First-principles data

With r²SCAN with spin-orbit coupling, we obtain for Hg2 Mg1 Te3 [Imm2] a r²SCAN linear spin-splitting constant α_CBM of 0.29 eV Å, a r2SCAN Rashba fraction of the CBM spin texture of 100 %, a proportion of conduction band edge spin polarization along one axis, r2SCAN meta-GGA of 55 %, an overall single-axis fraction of the CBM spin texture (r2SCAN) of 55 % and a ΔE_valley (VBM, r2SCAN) of 0.000 meV.

Calculations on Be1 Te2 Zn1 [P-4m2] with r²SCAN with spin-orbit coupling yield a r²SCAN linear spin-splitting constant α_CBM of 0.18 eV Å, a r2SCAN Rashba fraction of the CBM spin texture of 0.00 %, a proportion of conduction band edge spin polarization along one axis, r2SCAN meta-GGA of 50 %, an overall single-axis fraction of the CBM spin texture (r2SCAN) of 50 % and a ΔE_valley (VBM, r2SCAN) of 0.000 meV.